Calculated properties

With r2SCAN meta-GGA, we obtain for Cu in an interstitial position ($\mathrm{Cu_{i}}$) in bixbyite In$_2$O$_3$ (defect charge of +1) an interatomic separation r(Cu-O) for the 3 O atoms closest to Cu of 2.18 Å, a d(Cu–O) for the 4th–6th nearest O atoms of 2.43 Å, a minimum copper–indium separation r$_{min}$ of 2.47 Å and a Cu–In distance (2nd to 4th nearest In atoms) of 2.59 Å.

With PBEsol ΔSCF on r2SCAN+rVV10 geometries, we obtain for a Cl atom (bonded to B) of intact adsorbed BCl3 on bare NiSi(010), in the setting Pnma, whose b is the shortest axis (coverage 0.89 per nm²) (remark: not checked against measurements; the thin slab distorts; the surface is metastable, as it has a lower form; at best metastable, as a reacted form is lower) a Cl 2p3/2 BE shift (after adding the work function of the surface without adsorbates, reference: Cl attached to B in BCl$_3$ vapor) of -2.86 eV.

With rev-vdW-DF2, we obtain for SiHF$_2$(a) → SiF$_2$(a) + H(a) on the Mo(110) facet (remark: not checked against measurements) a ΔE$_{rxn}$ (species adsorbed separately) of -0.11 eV.

With scalar-relativistic r2SCAN, we obtain for an isolated neutral I–Pt atom pair (lowest-lying state found, classical elastic scattering, repulsive part of the interaction, vs. relative kinetic energy) (remark: not checked against measurements) a σ$_{MT}$(E = 100 eV) of 5.71 Å², a σ$_{MT}$(E = 300 eV) of 3.84 Å², a σ$_{MT}$(E = 1000 eV) of 2.24 Å² and a σ$_{MT}$(E = 3000 eV) of 1.26 Å².

With HSE06-D3(BJ)//r2SCAN+rVV10, we obtain for a neutral P atom on Si's site in H-covered 3C-SiC(001)-2×1 (lateral cell area of 1.52 nm²) (remark: r2SCAN+rVV10 missed its lab check; a carrier lies partly on the slab's underside; its electronic state is in doubt) a segregation energy from layer 9 to the surface layer, negative if favorable of -0.48 eV, an E$_{seg}$(9→3), inter-row site, negative = favourable of -0.02 eV, an E$_{seg}$, 9th → 3rd layer, under a dimer row (negative if favorable) of -0.06 eV and a segregation energy from the ninth atomic layer to the top atomic layer, with that site's H gone to the gas as ½ H2 (negative if favourable) of -1.35 eV.

With HISS, we obtain for a trivalent germanium defect (bonded to two Ge and one O) capped with Cl near the (001) Ge/HfO$_2$ interface (interface 2 (lower Ge(001) face in contact with HfO$_2$), 0.3 Å into the Ge) (remark: one site in one model; the site was built around H, so may be tight; a lower structure may be missing; not checked against measurements) a binding energy with respect to atomic Cl (positive = exothermic binding), q = 0 → 0 of 2.30 eV, a chlorine binding energy referenced to the free atom for a Fermi level at the germanium valence band edge (positive when bound) of 2.30 eV, an energy gained on binding a free chlorine atom when the Fermi level lies at germanium mid-gap of 2.11 eV and a binding energy E$_b$ with respect to a free Cl atom (E$_F$ at the Ge CBM, E$_b$ > 0 if bound) of 1.65 eV.

With ωB97M-V//r2SCAN+rVV10, we obtain for the reaction Hf(OCH3)4* → Hf vacancy + Hf(OCH3)4(g) at a top Hf atom (originally bonded to 5 F and 1 O) on a-HfO$_2$ with 6.7 F/nm² (A = 1.19 nm² per surface cell) (remark: not checked against measurements; one patch of a glass that a learned potential made; the surface is metastable, as it has a lower form) a desorption energy of the etching product of 5.67 eV.

With harmonic transition-state theory on RPBE//rev-vdW-DF2, we obtain for the reaction Ti(N(CH3)2)3(Cp)* → Ti(N(CH3)2)2(Cp)* + N(CH3)2* on Si-terminated C49-TiSi2(021) (axes a < c < b) a log10(k$_{rev}$/s⁻¹) at 300 °C, per site at unit coverages of -4.8 and a log10 γ at 300 °C, γ = reaction probability per gas-surface collision of -27.1.

With rev-vdW-DF2//r2SCAN+rVV10, we obtain for the reaction [C2H3O2]* + MoCl5 → Cl* + [C2H3O2]MoCl4* at a full inhibitor layer of acetic acid (bound by AcOH → C2H3O2* + ½ H2; 6.7 per nm²), less one molecule per cell, on clean (111) surface of copper (slab cell with a surface area of 1.48 nm²) (remark: not checked against measurements; from a constrained structure, not a true saddle; the top may be a constrained point on the way into the layer) a transition-state energy referenced to the reactants at infinite separation of -0.50 eV.

Calculations on the first transition state in the aqueous cleavage of the Si-C bond of Si(OH)3-CH2SiH3 (a cluster model of SiC or SiCO) by HF (no further explicit waters, etchant at 1 mol/L, associative path; at this point: Si-F forms and H transfer) with B3LYP-D4/C-PCM yield a Si–C distance to the leaving group of 1.837 Å, a magnitude of the imaginary vibrational frequency of 316 cm^-1, a Si···F distance for the bond being formed of 2.231 Å and a forming bond–leaving group bond angle of 86 deg.

With DLPNO-CCSD(T)/CBS//B3LYP-D4 plus ωB97M-V/SMD solvation, we obtain for the aqueous cleavage of the Si-N bond of SiF3-NHSiH3 (a cluster model of silicon nitride) by F⁻ (3 further explicit waters, etchant at 1 mol/L, associative path) (remark: this method missed its lab check) a complexation free energy at 25 °C (reactant complex minus separated reactants) of 22.5 kJ mol⁻¹, a Gibbs free energy of the first intermediate (adduct) relative to the separated reactants at 25 °C of -28.8 kJ mol⁻¹, a ΔG of TS2 vs. separated reactants (Si–O formation, 25 °C) of 7.8 kJ mol⁻¹, a relative free energy at 25 °C of the adduct formed as the second intermediate, with the sum of the isolated reactants set to zero of 6.5 kJ mol⁻¹, a TS3 Gibbs energy vs. free reactants (2 H transfers, 25 °C) of 29.3 kJ mol⁻¹ and a relative Gibbs energy of intermediate 3 (adduct, 25 °C, separated reactants = 0) of -43.7 kJ mol⁻¹.

Calculations on a surface Ir atom (bonded to 9 Ir, and to Cl of the adsorbate; level with the adsorbate-free surface's top heavy atom; one of 4 alike) beside reacted Si2Cl6 (split into Cl2Si (on Ir), Cl3Si (on Ir) and Cl (on Ir)) on pristine iridium (111) substrate (at a coverage of 0.98/nm²) with r2SCAN ΔSCF on r2SCAN+rVV10 geometries (remark: its lab check passed, but had no case like this; other products may be lower) yield an Ir 4f7/2 core-level binding energy relative to E$_F$ (calibrated against one experimental peak) of 60.50 eV, an Ir 4f7/2 binding energy shift relative to the substrate peak of -0.31 eV, an Ir 4f7/2 XPS shift due to initial-state effects, measured from the substrate's own peak of -0.33 eV and a final-state contribution to the Ir 4f7/2 core-level shift relative to the substrate peak of 0.02 eV.